DFT results

Calculations on TiIn (P4/mmm, tetragonal) (in the unit cell of TiAl) with r2SCAN yield a density of states within about 0.2 eV of the Fermi energy of 0.597 states/eV per atom, an average v$_F$ of 4.522 10⁵ m/s, a direction-averaged Drude plasma frequency of 4.773 eV, an unscreened plasma energy in the basal plane of 5.169 eV, an intraband plasma energy for polarisation parallel to the c axis of 3.861 eV and a mean ρ$_0$ × λ over crystal directions of 10.88 10⁻¹⁶ Ω m².